Calculated properties

## β-SrCN2 (space group R-3m), Ni-on-Sr substitution (Ni_Sr), in the growth that favours it most
r2SCAN with HSE06 band edges results
charge-state +2 formation energy (EF at the VB maximum): 3.19 eV
charge-state +1 formation energy (EF at the VB maximum): 3.11 eV
charge-state 0 formation energy (EF at the VB maximum): 3.70 eV
charge-state -1 formation energy (EF at the VB maximum): 6.53 eV
charge-state -2 formation energy (EF at the VB maximum): 10.13 eV
charge-state -3 formation energy (EF at the VB maximum): 15.20 eV